First-principles data

Crystal  Method  γ_surf [J/m²]
pyrite-type zinc diselenide (210) surface  r2SCAN+rVV10  0.5